Simulation summary

We ran r²SCAN+U on SrCr3P4O14 [P2_1/c] and found that its net magnetic moment μ is 0.0 μ_B/atom.
When Y3Ru2Au [P4/mmm] is calculated with DFT (r2SCAN), the Im ε_inter at ħω = 0.5 eV is 66, the Im ε_inter at ħω = 0.75 eV is 46, the Im ε_inter at ħω = 1 eV is 33, the Im ε_inter at ħω = 1.25 eV is 25, the Im ε_inter at ħω = 1.5 eV is 17 and the Im ε_inter at ħω = 2 eV is 13.
When Rb3NaNp2Te6 [C2/m] is calculated with r²SCAN+rVV10, the occupied Te 5s band centre relative to the VBM is -9.56 eV, the tellurium 5p occupation number per atom is 4.7 and the occupied Te 5p band centre relative to the VBM is -1.15 eV.
When BaAg(SeO3)2 [C2/c] is calculated with DFT (r2SCAN), the average electron effective mass is 5.50 m_e.
We ran DFT (r2SCAN) on B2 HgLa and found that its Im ε_inter at ħω = 0.5 eV is 31, its Im ε_inter at ħω = 0.75 eV is 37, its Im ε_inter at ħω = 1 eV is 36, its Im ε_inter at ħω = 1.25 eV is 32, its Im ε_inter at ħω = 1.5 eV is 21 and its Im ε_inter at ħω = 2 eV is 22.
When VMg2BiO6 [Cmcm] is calculated with r²SCAN shifted to the HSE06 gap + SOC, the n (E ∥ a, λ = 589 nm) is 2.08, the n (E ∥ b, λ = 589 nm) is 2.02 and the n (E ∥ c, λ = 589 nm) is 2.10.
When CuIrLa4 [P2_1/m] is calculated with DFT (r2SCAN), the average QTAIM atomic volume of La is 28.6 Å3, the average QTAIM atomic volume of Ir is 34.1 Å3 and the average QTAIM atomic volume of Cu is 29.8 Å3.
When Ga2InAu2 [P2_1/m] is calculated with DFT (r2SCAN), the first-neighbor distance r(Au–Ga) is 2.58 Å, the smallest gallium–gallium separation d_min is 2.59 Å and the first-neighbor distance r(Au–In) is 2.75 Å.
We ran r²SCAN+rVV10 on MgCa3Se4 [P4/mmm] and found that its m_h* (ab plane) is 0.76 m_e and its hole effective mass along the c axis is 0.93 m_e.
When Zr2N [P-3m1] is calculated with DFT (r2SCAN), the CIE L* is 75, the CIELAB red-green coordinate a* is 2, the b* is 4 and the colour coordinate C* (CIELAB) is 4.
When scheelite-type MoBaO4 is calculated with DFT (r2SCAN), the average QTAIM atomic volume of Ba is 23.9 Å3, the average QTAIM atomic volume of Mo is 10.5 Å3 and the average QTAIM atomic volume of O is 16.5 Å3.
When RhPtAgO4 [Imma] is calculated with DFT (r2SCAN), the formation enthalpy is -0.6 eV per atom.
We ran r²SCAN+rVV10 on Y2AlTe [Cmcm] and found that its tellurium 5p occupation number per atom is 4.5 and its barycentre of the filled part of the Te 5p band referenced to the Fermi energy is -4.08 eV.
When Li6GeI8 [Fm-3m] is calculated with r²SCAN+rVV10, the formation enthalpy is -1.2 eV per atom.
When Hg2Er [P6/mmm] is calculated with DFT (r2SCAN), the mean atoms-in-molecules (AIM) charge on Er is 1.58 e and the mean atoms-in-molecules (AIM) charge on Hg is -0.79 e.
We ran DFT (r2SCAN) on Cu4PdSr2Si3 [P-4m2] and found that its Pd NQCC (absolute value) is 93.7 MHz and its frequency of the uppermost Pd NQR line is 28.1 MHz.
When K3VO8C [Cm] is calculated with DFT (r2SCAN), the average electron effective mass is 15.00 m_e.
We ran DFT (r2SCAN) on PdAs4 [P2_1/c] and found that its 450 nm reflectance is 44 %, its 550 nm reflectance is 43 %, its 633 nm reflectance is 42 % and its 650 nm reflectance is 42 %.
When Rh2AuBi2 [P4/mbm] is calculated with DFT (r2SCAN), the unscreened plasma frequency is 3.17 eV, the root-mean-square Fermi velocity is 3.56 ×10⁵ m/s, the electrical resistivity times electron MFP is 19.6 ×10⁻¹⁶ Ω m², the ħω_p,min is 2.44 eV, the maximum Drude plasma frequency is 4.26 eV and the ρλ product along the best axis is 11.6 ×10⁻¹⁶ Ω m².
When MgLa3 [I4/mmm] is calculated with DFT (r2SCAN), the width of the hyperbolic region is 0.00 eV and the avg. Im ε_inter for λ from 800 to 2500 nm is 55.
We ran DFT (r2SCAN) on LaFeN3 [C2/m] and found that its formation enthalpy is -0.6 eV per atom.
We ran DFT (r2SCAN) on Zr2NbGe2 [P4/mbm] and found that its avg. Im ε_inter for λ from 800 to 2500 nm is 31.
We ran DFT (r2SCAN) on Al7Ni5La [Imm2] and found that its real permittivity ε′ at 633 nm is -0.07 and its dielectric loss factor ε″ at 633 nm wavelength is 17.
We ran r²SCAN+U on RhGaCuO4 [P4_122] and found that its net magnetic moment μ is 0.1 μ_B/atom.